Compound & Space group & Case & Theory & Remark & Magnetic moment [μB per atom] \\
\hline
rutile VO$_{2}$ & #136 & shear strain of +3.38% between the [110] and [001] directions & HSE06 & - & 0.33 \\
Pb$_{2}$Ir$_{3}$Co$_{3}$Ca$_{4}$ & #166 & - & LAK & - & 0.43 \\
AlCr$_{2}$TiC$_{2}$ & #194 & shear strain of +3.38% between the [11-20] and [0001] directions & HSE06 & - & 0.73 \\
Co$_{5}$Ca & #191 & shear strain of +1.2% between the [11-20] and [1-100] directions & PBEsol & - & 1.29 \\
Ni$_{3}$FeCo$_{2}$ & #123 & - & PBEsol+SOC & - & 1.29 \\
Co$_{4}$Fe$_{3}$Ge & #123 & - & PBEsol & - & 1.77 \\
CoMnSi & #8 & - & r2SCAN & not the ground state; doubtful & 0.33 \\
ZrMn2Pd9 & P4/mmm & - & LDA & - & 0.69 \\